Computed values

Q: What does r2SCAN meta-GGA give for a (11-20)-oriented In5N2As2Sb surface in R3m (4.0 Å film)?
A: The surface energy is 0.25 J/m².

Q: What does rev-vdW-DF2 give for the (100) surface of ZrCuSi2 in P4/nmm (7.4 Å film) (remark: doubtful: it includes the strain energy of another functional's geometry)?
A: The surface energy is 2.15 J/m².